Computed values

We ran r²SCAN on Ca7Nb2O12(10-1) [P2/c, #13] (remark: perhaps lowered by a distortion) and found that its surface energy γ is 1.12 J m-2.

When Hf3SiO8(310) [P-43m, #215] is calculated with r2SCAN+rVV10, the surface energy γ is 1.93 J m-2.

When the (101) surface of AgBi2O6 [P42/mnm] is calculated with GGA-PBEsol, the surface energy γ is 0.60 J m-2.

When ZrGa3(116) [I4/mmm, #139] is calculated with r²SCAN, the surface energy γ is 0.95 J m-2.

When the (10-1) surface of MnIn23As8Se23Br [Cm] is calculated with r2SCAN+rVV10, the surface energy γ is 0.55 J m-2.

When LaRuIrSi2(001) [I-4m2, #119] is calculated with GGA-PBEsol, the surface energy γ is 1.51 J m-2.

When Ca2Bi2O7(121) [Imma, #74] is calculated with r²SCAN (remark: may be polar), the surface energy γ is 0.98 J m-2.

We ran GGA-PBEsol on V6NiGe(201) [Pm-3, #200] and found that its surface energy γ is 2.64 J m-2.